At the PBEsol ΔSCF on r2SCAN+rVV10 geometries level, an N atom (in C10H29N5Ta; bonded to 2 C and Ta; N-C 1.45 to 1.46 Å, N-Ta 2.06 Å; one of 2 alike) of reacted Ta(NMe2)5 (split into C8H23N4Ta (on N and Si), H (on N) and C2H6N (on Si)) on clean β-Si3N4(0001) surface (θ = 0.67 nm⁻²) (remark: its lab check passed, but had no case like this; the surface is metastable, as it has a lower form; other products may be lower) shows a N 1s BE (vs. E_vac of the adsorbate-free surface, one-point calibration to experiment) of 404.13 eV and a N 1s binding energy shift relative to the substrate peak of 1.32 eV.
According to HISS, a vacancy on the Ca sublattice (V_Ca) in CaF2 (calcium fluoride) in Fm-3m (net magnetization 1 μB (q = -1), 0 μB (q = -2)) has a ΔQ in the one-dimensional configuration coordinate diagram (-1/-2) of 5.26 amu^½ Å and a maximum atomic displacement between charge states -1 and -2 of 0.94 Å.
According to HSE06 ΔSCF on r2SCAN+rVV10 geometries, a surface Hf atom (bonded to 6 O, and to C of the adsorbate; 0.7 Å below the adsorbate-free surface's top heavy atom) beside the adsorbed product of the step GaEt3 → GaEt2* + Et* on clean monoclinic HfO2(-111) surface (θ = 0.76 nm⁻²) (remark: its lab check passed, but had no case like this; the product may have lower forms; less sure for a transition metal in a compound) has a Hf 4f7/2 binding energy shift relative to the substrate peak of -0.50 eV.
At the PBE0-D3(BJ)//ωB97X-D3(BJ) level, the reactant complex of the gas-phase addition WOF4 + SiH3N(CH3)2 → W(N(CH3)2)(SiH3O)F4 (singlet) (remark: not checked against measurements) shows an enthalpy at 298 K with respect to the infinitely separated reactants of -53.0 kJ mol⁻¹.
At the r2SCAN+rVV10 level, the Pt interstitial (Pt_i) in trigonal tellurium (remark: this charge state isn't settled) shows a d_min(Pt–Te), q = +2 of 2.53 Å.
According to PBE0-D3(BJ)/SMD//B3LYP-D4, Si–O bond cleavage in SiF3-OSn(OH)3 (tin silicate cluster model) by OH⁻ in aqueous solution (associative pathway, 3 additional explicit waters, etchant concentration 1 mol/L) (remark: this method missed its lab check; includes the metal's uptake of water; the metal may hold too few waters; forms with a further bridge, which can be much lower, were left out) has a free energy of adduct intermediate IM3 with respect to the isolated reactants at 25 °C of -86.2 kJ mol⁻¹, a free energy of the adduct INT4 relative to the isolated reactants at 25 °C of -84.5 kJ mol⁻¹, a Gibbs energy change from the separated reactants to the fifth transition state (Si–O bond rupture) at 25 °C of -60.0 kJ mol⁻¹ and a ΔG of the product complex vs. separated reactants (25 °C) of -85.4 kJ mol⁻¹.
According to G0W0@ωB97X-D3(BJ)//ωB97X-D3(BJ), gaseous Ag(CNMe) (name: (methyl isocyanide)silver) (remark: not checked against measurements) has a vertical ionization energy from occupied level 7 (counted from the HOMO, degenerate levels as one) of 13.4 eV, a vertical ionization energy from occupied level 8 (counted from the HOMO, degenerate levels as one) of 13.9 eV, a vertical ionization energy from occupied level 9 (counted from the HOMO, degenerate levels as one) of 17.1 eV, a vertical ionization energy from occupied level 10 (counted from the HOMO, degenerate levels as one) of 19.2 eV, a vertical ionization energy from occupied level 11 (counted from the HOMO, degenerate levels as one) of 25.6 eV and a vertical ionization energy from occupied level 12 (counted from the HOMO, degenerate levels as one) of 30.5 eV.
According to r2SCAN, an O atom (bonded to 2 In and 2 Zn; 2.88 Å from the defect) at an O vacancy (charge 0; the missing O was bonded to 3 In and 2 Zn; nearest metals Zn at 1.6 Å, In at 1.9 Å, In at 2.4 Å, Zn at 2.4 Å and In at 2.7 Å) in indium zinc oxide (amorphous, 1 In per 2 Zn) (remark: such values missed their lab check; a learned potential made the glass; includes a lasting rearrangement of the glass) has a NQCC C_Q for ¹⁷O of 3.43 MHz and an EFG asymmetry parameter η of 0.30.